DFT results

RPBE//rev-vdW-DF2 predicts that adsorbed layer of H atoms on Co/Si-terminated CoSi₂(110) (slab cell with a surface area of 1.21 nm²) (remark: not checked against measurements) has a mean formation energy per adsorbate (0.8 per nm², against H2(g)) of -0.14 eV, a mean formation energy per adsorbate (4.9 per nm², against H2(g)) of -0.21 eV, a mean formation energy per adsorbate (7.4 per nm², against H2(g)) of -0.20 eV, a mean formation energy per adsorbate (9.9 per nm², against H2(g)) of -0.21 eV, a mean formation energy per adsorbate (12.4 per nm², against H2(g)) of -0.18 eV and a mean formation energy per adsorbate (14.8 per nm², against H2(g)) of -0.15 eV.
r2SCAN+rVV10//rev-vdW-DF2 predicts that an adlayer of TiCp on Si/Ti-terminated C54-TiSi2(131) (axes a < b < c) (slab cell with a surface area of 1.11 nm²) (remark: not checked against measurements; may be too high, as it was run without spin) has a mean formation energy per adsorbate (2.7 per nm², against Ti(s), CH4(g) and H2(g)) of 3.88 eV, a mean formation energy per adsorbate (3.6 per nm², against Ti(s), CH4(g) and H2(g)) of 4.19 eV and a mean formation energy per adsorbate (4.5 per nm², against Ti(s), CH4(g) and H2(g)) of 4.67 eV.